HSE06 on r²SCAN geometries run on crystalline AlSb (F-43m) containing 6.25 C_Al impurities per hundred Al sites (1.1×10²¹ cm⁻³), ordered doping with neutral centers, lattice parameters constrained to undoped r2SCAN+rVV10 values, excluding spin-orbit coupling (remark: not checked against measurements) finished: percentage contribution of carbon to the conduction band minimum (CBM) = 4.4 %, exchange splitting of the conduction band minimum (minority minus majority spin) = 0.029 eV